Q: What does r²SCAN+rVV10 on r²SCAN geometries give for one impact of a neutral 15 eV He atom on bare W(100) slab (incident along the normal, on a line that passes 1.46 Å from W at the top and 1.59 Å from W at the top, slab at 0 K, at the moment of the greatest force on the projectile) (remark: not checked against measurements; one trajectory, not a mean)?
A: The potential energy (relative to the slab at rest and the projectile far away) is 13.19 eV.

Q: What does PBEsol on r²SCAN geometries give for one impact of a neutral 50 eV Ar atom on bare monoclinic HfO₂(-111) slab (incident along the normal, on a line that passes 0.83 Å from O 1.0 Å below the top and 1.46 Å from Hf 1.5 Å below the top, slab at 0 K, at the moment of the greatest force on the projectile) (remark: not checked against measurements; one trajectory, not a mean)?
A: The potential energy (relative to the slab at rest and the projectile far away) is 21.42 eV.

Task: estimate the RPBE on r²SCAN geometries result for one impact of a neutral 25 eV He atom on Si(100)-(2×1), with one H on each dimer atom (incident along the normal, on a line that passes 1.92 Å from Si 1.2 Å below the top and 0.14 Å from Si 2.5 Å below the top, slab at 0 K, at the moment of the greatest force on the projectile) (remark: not checked against measurements; the pseudopotentials make the closest collision's repulsion too low; one trajectory, not a mean).
Answer: potential energy (relative to the slab at rest and the projectile far away) 22.41 eV

Task: estimate the PBEsol on r²SCAN geometries result for one impact of a neutral 6.8 eV Xe atom on bare Pt(111) (incident at 45° from the normal, on a line that passes 1.30 Å from Pt at the top and 0.93 Å from Pt at the top, slab at 0 K, at the moment of the greatest force on the projectile) (remark: not checked against measurements; one trajectory, not a mean).
Answer: potential energy (relative to the slab at rest and the projectile far away) 2.27 eV

Q: What does RPBE on r²SCAN geometries give for one impact of a neutral 25 eV Ar atom on bare Cu(111) (incident along the normal, on a line that passes 1.39 Å from Cu at the top and 1.43 Å from Cu at the top, slab at 0 K, at the moment of the greatest force on the projectile) (remark: not checked against measurements; one trajectory, not a mean)?
A: The potential energy (relative to the slab at rest and the projectile far away) is 14.57 eV.

Task: estimate the r²SCAN+rVV10 on r²SCAN geometries result for one impact of a neutral 56 eV Ar atom on graphite cut parallel to the (0001) plane (incident along the normal, aimed at a point 0.1 Å from the middle of the widest gap between the top atoms, on a line that passes 1.32 Å from C at the top and 1.36 Å from C at the top, slab at 0 K, at the moment of the greatest force on the projectile) (remark: not checked against measurements; one trajectory, not a mean).
Answer: potential energy (relative to the slab at rest and the projectile far away) 22.85 eV

Task: estimate the DFT (r2SCAN) result for one impact of a neutral 25 eV Cl atom on rearranged form of amorphous SiO2 with F (incident along the normal, on a line that passes 0.56 Å from F 1.4 Å below the top and 0.92 Å from Si 2.3 Å below the top, slab at 0 K, at the moment of the greatest force on the projectile) (remark: not checked against measurements; one trajectory, not a mean; a learned potential made the glass).
Answer: potential energy (relative to the slab at rest and the projectile far away) 8.63 eV

Q: What does RPBE on r²SCAN geometries give for one impact of a neutral 25 eV Ar atom on bare Mo(110) slab (incident along the normal, on a line that passes 0.87 Å from Mo at the top and 0.84 Å from Mo 2.1 Å below the top, slab at 0 K, at the moment of the greatest force on the projectile) (remark: not checked against measurements; one trajectory, not a mean)?
A: The potential energy (relative to the slab at rest and the projectile far away) is 15.34 eV.